crystal, symmetry, method, remark, ΔE_mix vs. I-42m BeCu2GeS4 and I-42m BeCu2GeSe4 [meV/atom]
BeCu2GeSe2S2, C2, PBEsol+D3(BJ), doubtful: it includes the strain energy of another functional's geometry, 2.766